Computed values

Q: What does r2SCAN give for TaNbS5 in C2?
A: The me* is 0.27 m_e.

Task: estimate the N12 result for ordered Si0.25Ge0.75C in Amm2.
Answer: me* 0.35 m_e